VFe3Co4 [R-3m]; r2SCAN meta-GGA; incompressibility: 203 GPa